formula  symmetry  method  result
orthorhombic Ni8As2P  Immm  r2SCAN  interband ε2 (3 eV) 11; interband ε2 (5 eV) 6.2
monoclinic Sr2Cu2Si  C2/c  r2SCAN  interband ε2 (0.5 eV) 42; interband ε2 (0.75 eV) 44; interband ε2 (1 eV) 39; interband ε2 (1.25 eV) 32; interband ε2 (1.5 eV) 22; interband ε2 (2 eV) 13
UOs3  Pm-3m  r2SCAN  interband ε2 (3 eV) 46; interband ε2 (5 eV) 12
tetragonal TiPt12Ga3  P4/mmm  r2SCAN  interband ε2 (0.5 eV) 25; interband ε2 (0.75 eV) 28; interband ε2 (1 eV) 29; interband ε2 (1.25 eV) 36; interband ε2 (1.5 eV) 30; interband ε2 (2 eV) 38